| Compound | System | Method | Remark | Gallium-71 quadrupolar coupling C_Q [MHz] |
|---|---|---|---|---|
| amorphous phase of InGaZnO₄ (3 K/ps quench) | Ga atom (bonded to 4 O; to 5 O without the defect; 2.75 Å from the defect) at an O vacancy holding one H (charge -1; as H on metal; the missing O was bonded to 1 In, 1 Ga and 2 Zn; nearest metals Ga at 1.2 Å, Ga at 1.7 Å, Ga at 2.8 Å, Zn at 3.0 Å and In at 3.3 Å) | LAK on r2SCAN geometries | such values missed their lab check; a learned potential made the glass; it may ionize in a larger cell; metals trap two of the electrons, and in HSE06 such forms are almost never as stable as charge +1 | 14.2 |